near-interface Si_C in SiO2/4H-SiC (polar faces) (0.4 Å into the 4H-SiC from interface 2, the C face, (000-1), of 4H-SiC against SiO2, at a site bonded to 4 Si) was studied in DFT-HSE06 (remark: one site in one model; one charge is only metastable; includes a wider rearrangement of the stack; not converged with the cell's size; this method missed its lab check), where its transition level above valence band of 4H-SiC (0/-2) equals 3.75 eV, its transition level below conduction band of 4H-SiC (0/-2) equals -0.61 eV, its transition level above valence band of amorphous SiO2 (0/-2) equals 6.10 eV and its transition level below conduction band of amorphous SiO2 (0/-2) equals 1.38 eV.

P_Al in 2H-aluminum nitride (charge -1, spin 1/2, about Cs symmetry, nucleus: Al with 4 N at 1.82 to 1.91 Å, 3.5 Å from the atom with the most spin, mean of 2 alike) was studied in DFT-HSE06 (remark: this charge is never the stable one), where its quadrupole coupling eQVzz/h of ²⁷Al equals -6.67 MHz, its field-gradient asymmetry η equals 0.19, its net spin on the atom (in its Voronoi cell) equals 0.002 electrons, its net s spin on the atom (in its PAW sphere) equals -0.001 electrons and its net d spin on the atom (in its PAW sphere) equals 0.001 electrons.

an isolated Pd atom on free-standing Stone-Wales-defected graphene (where it lands, in a periodic sheet of 72 atoms) was studied in r²SCAN+rVV10, where its work function (on the atom's side) equals 3.90 eV.

Within DD-RSH-CAM, Sc_Mo in 2H-molybdenum(IV) sulfide is found to have a distance from the Sc atom to its nearest neighbour, S (charge 0) of 2.47 Å and a displacement of the Sc atom from the lattice site (charge 0) of 0.01 Å.